DFT results

Within HSE06 (partly with r²SCAN force constants) + T-matrix and Boltzmann transport, an O$_{As}$ center in zinc-blende gallium(III) arsenide [#216] (charge state +1, free-carrier scattering neglected, defect concentration 1 × 10²⁰ cm⁻³, T = 300 K, RTA) (remark: the same calculation in r2SCAN missed its lab check on dopants that give free carriers; the defect's scattering is probably a little low) is found to have a phonon frequency (below which 50% of the heat is carried) of 1.4 THz and a phonon mean free path (below which 50% of the heat is carried) of 160 nm.

Within scalar-relativistic MP2, an isolated pair of neutral Ni and Te atoms (lowest electronic state found, relative to the separate atoms) (remark: not checked against measurements) is found to have an interaction energy (1.2 Å apart) of 58.68 eV, an interaction energy (1.3 Å apart) of 35.68 eV, an interaction energy (1.4 Å apart) of 21.12 eV and an interaction energy (1.6 Å apart) of 6.181 eV.